Computed values

With MS0, we obtain for Y2N (R-3m) an electronic DOS in a window of about ±0.2 eV centered on the Fermi energy of 0.598 states/eV per atom and a Fermi-surface average of vF of 3.785 10⁵ m/s.
Calculations on the (11-20) surface of CoNi5 (P-6m2) (7.3 Å film) with r2SCAN yield an electronic DOS in a window of about ±0.2 eV centered on the Fermi energy of 0.950 states/eV per atom, a spin polarization near the Fermi level of -73.17 % and a largest atomic spin magnetic moment of 2.174 μ_B.
With HSE06, we obtain for the (101) facet of NbAu4 (I4/m) (10.5 Å thick film) an electronic DOS in a window of about ±0.2 eV centered on the Fermi energy of 0.358 states/eV per atom.
With r2SCAN, we obtain for CoPd3Ni3 (Imm2) an electronic DOS in a window of about ±0.2 eV centered on the Fermi energy of 1.008 states/eV per atom, a spin polarization near the Fermi level of -75.95 % and a largest atomic spin magnetic moment of 2.102 μ_B.
With r2SCAN, we obtain for the (010) facet of NbW2 (Cmmm) (13.5 Å thick film) an electronic DOS in a window of about ±0.2 eV centered on the Fermi energy of 0.634 states/eV per atom.
Calculations on the (110) facet of TaPt2 (I4/mmm) (9.5 Å thick film) with HSE03+SOC yield an electronic DOS in a window of about ±0.2 eV centered on the Fermi energy of 0.477 states/eV per atom.
With HISS, we obtain for V2Rh3 (Immm) an electronic DOS in a window of about ±0.2 eV centered on the Fermi energy of 0.614 states/eV per atom.
With HSE06, we obtain for the (100) facet of CaCuAl (Pnma) (14.0 Å thick film) an electronic DOS in a window of about ±0.2 eV centered on the Fermi energy of 0.328 states/eV per atom.